zinc blende GaSb (space group F-43m), missing Sb atom, net spin 1 μB at charge 0 and 0 μB at charge -1 by r2SCAN (remark: one charge is never the lowest (negative U); the same atoms are lower as another defect; such values missed their lab check) → Franck–Condon shift dFC in charge state -1, from the geometry of charge state 0 0.39 eV